{"compound": "LiBe4AlN4", "space_group": "No. 12", "system": "nitrogen-site vacancy (V_N)", "method": "the study of a defect in DD-RSH-CAM (on r2SCAN's structures)", "anion vacancy's donor level below the conduction-band bottom, by DD-RSH-CAM [eV]": 1.41, "defect's acceptor level by DD-RSH-CAM, above the valence-band top [eV]": 4.85, "defect's deepest level by DD-RSH-CAM, from the nearer band edge [eV]": 1.78}